Calculated properties

formula & symmetry & theory & remark & formation energy [eV per atom] & observed \\
\hline
LaNi2PSn & P4/nmm & GGA-PBEsol & - & -0.81 & - \\
B2Pt5 & C2/c & GAM & doubtful: it includes the strain energy of another functional's geometry & -0.17 & - \\
Mo5Nb2TaW & Cm & r²SCAN+D3(BJ) & doubtful: it includes the strain energy of another functional's geometry & -0.10 & - \\
CaGa2Mg5 & Immm & r²SCAN+SOC & doubtful: it includes the strain energy of another functional's geometry & -0.21 & - \\
CsGaH4 & Pnma & vdW-DF3-opt2 & doubtful: it includes the strain energy of another functional's geometry & -0.25 & - \\
Ag2AuIn & I-4m2 & MS1 & doubtful: it includes the strain energy of another functional's geometry & -0.14 & - \\
Mn3Ni5Pt2 & Pmmm & r²SCAN & - & -0.22 & - \\
Pb3O4 & P42/mbc & MS2 & doubtful: it includes the strain energy of another functional's geometry & -1.09 & formation enthalpy = -171.7 kcal/mol, or -1.064 eV/atom (red lead, 298 K) \\
Ba3BrFN2Sr & Pm & HSE06 & - & -1.58 & - \\
Hf4Zr3TiO4 & Cm & GGA-PBEsol & - & -1.84 & - \\
BaCdOPo & P63mc & HSE06 & - & -1.54 & - \\
InPd4Sr & F-43m & MACE-MPA-0 (machine-learned potential) & - & -0.51 & - \\
Cu2Ni6Pb11Sn & Pm & rev-vdW-DF2 & doubtful: it includes the strain energy of another functional's geometry & 0.10 & - \\
Ag4GeSb3Te8 & R-3m & MACE-MPA-0 (machine-learned potential) & - & -0.11 & - \\
ordered Mg0.4Zn0.3Cd0.3Se0.8Te0.2 & Cm & GGA-PBEsol & - & -0.75 & - \\
AgAlCuS4Tl & I-4 & PBEsol+D3(BJ) & doubtful: it includes the strain energy of another functional's geometry & -0.53 & - \\